1. Hg₂ZnTe₃ [No. 36]: Stillinger-Weber (force field) shear modulus (Hill average) 16.01 GPa, Young's modulus (Hill average) 42.97 GPa, Poisson's ratio (Hill average) 0.342, longitudinal speed of sound in a polycrystal 3.005 km/s, transverse speed of sound in a polycrystal 1.472 km/s, elastic Debye temperature 155.3 K
2. Co₂AlTi [No. 123]: SevenNet-l3i5 (machine-learned potential) shear modulus (Hill average) 58.67 GPa, Young's modulus (Hill average) 159.8 GPa, elastic constant C11 272.7 GPa, elastic constant C12 131.9 GPa, elastic constant C13 170.5 GPa, elastic constant C33 239.1 GPa
3. TiRu3Al5 [Imm2]: SevenNet-l3i5 (machine-learned potential) shear modulus (Hill average) 30.57 GPa, Young's modulus (Hill average) 85.27 GPa, Poisson's ratio (Hill average) 0.395, longitudinal speed of sound in a polycrystal 5.790 km/s, transverse speed of sound in a polycrystal 2.415 km/s, elastic Debye temperature 315.6 K
4. Sr₃Si₂O₇ [No. 139]: SevenNet-0 (machine-learned potential) shear modulus (Hill average) 85.61 GPa, Young's modulus (Hill average) 213.4 GPa, highest zone-centre vibration of the computed cell 734.2 cm⁻¹, Poisson's ratio (Hill average) 0.246, longitudinal speed of sound in a polycrystal 6.965 km/s, transverse speed of sound in a polycrystal 4.042 km/s
5. Rh₂YP₂ [No. 129]: SevenNet-l3i5 (machine-learned potential) shear modulus (Hill average) 34.26 GPa, Young's modulus (Hill average) 95.89 GPa, elastic constant C11 203.4 GPa, elastic constant C12 133.8 GPa, elastic constant C13 132.2 GPa, elastic constant C33 227.6 GPa
6. BiSF [No. 186]: r2SCAN+D3(BJ) shear modulus (Hill average) 18.66 GPa, Young's modulus (Hill average) 50.62 GPa, energy relative to the Pnma structure 64.24 meV/atom, Poisson's ratio (Hill average) 0.356, longitudinal speed of sound in a polycrystal 3.515 km/s
7. V₂TiSrO₈ [No. 12]: PET-MAD-S 1.6+D3(BJ) (machine-learned potential) shear modulus (Hill average) 36.93 GPa, Young's modulus (Hill average) 92.65 GPa, energy relative to the P-3m1 structure -11.55 meV/atom, Poisson's ratio (Hill average) 0.254, longitudinal speed of sound in a polycrystal 5.586 km/s, transverse speed of sound in a polycrystal 3.206 km/s
8. La6C2SnSb [Fm-3m]: MACE-MPA-0 (machine-learned potential) shear modulus (Hill average) 27.00 GPa, Young's modulus (Hill average) 70.13 GPa, elastic constant C11 93.97 GPa, elastic constant C12 40.23 GPa, elastic constant C44 27.08 GPa, Poisson's ratio (Hill average) 0.299
9. Ni₄RuCo₃ [No. 123]: MACE-MPA-0 (machine-learned potential) shear modulus (Hill average) 118.0 GPa, Young's modulus (Hill average) 302.8 GPa, elastic constant C11 397.0 GPa, elastic constant C12 135.9 GPa, elastic constant C13 172.1 GPa, elastic constant C33 344.1 GPa
10. Cr₃Mo₂C₂ [No. 12]: HSE06 shear modulus (Hill average) 165.6 GPa, Young's modulus (Hill average) 428.2 GPa, Poisson's ratio (Hill average) 0.293, longitudinal speed of sound in a polycrystal 8.085 km/s, transverse speed of sound in a polycrystal 4.377 km/s, elastic Debye temperature 670.4 K
11. CoMg₅S₆ [No. 12]: PET-OMat-S (machine-learned potential) shear modulus (Hill average) 50.34 GPa, Young's modulus (Hill average) 121.3 GPa, Poisson's ratio (Hill average) 0.205, longitudinal speed of sound in a polycrystal 6.752 km/s, transverse speed of sound in a polycrystal 4.113 km/s, elastic Debye temperature 522.6 K
12. Ga6NP4As [P3m1]: SevenNet-l3i5 (machine-learned potential) shear modulus (Hill average) 33.93 GPa, Young's modulus (Hill average) 88.50 GPa, elastic constant C11 123.2 GPa, elastic constant C12 58.19 GPa, elastic constant C13 41.85 GPa, elastic constant C33 147.9 GPa